| crystal | symmetry | theory | average Bader volume of Co [Å3] | average Bader volume of In [Å3] |
|---|---|---|---|---|
| CoIn3 | P42/mnm | r²SCAN | 14.5 | 22.5 |